Computed values

Q: What does r2SCAN's gap plus its shift to 300 K, by r2SCAN's harmonic phonons, and in part a learned potential's expansion of a structure that it relaxed and DFT didn't give for β-lithium gallate (on the r2SCAN structure)?
A: The calculated band gap is 3.39 eV.
Experimentally, it has a band gap of 5.6 eV (orthorhombic).

Q: What does r2SCANh give for kotoite-type nickel orthoborate?
A: The calculated least direct gap is 4.34 eV.